| Formula | System | Method | Remark | A_iso(¹³⁹La) [MHz] | Anisotropic ¹³⁹La hyperfine coupling constant b (A∥ = a + 2b) [MHz] |
|---|---|---|---|---|---|
| hexagonal lanthanum(III) oxide | Ti-for-La substitution, charge 0, spin 1/2, about Cs symmetry, nucleus: La with 7 O at 2.34 to 2.73 Å, 3.42 Å from the atom with the most spin, mean of 2 alike | HSE06 | hardly checked against measurements for such a metal; the isotropic part lacks core polarization | 2.13 | -0.13 |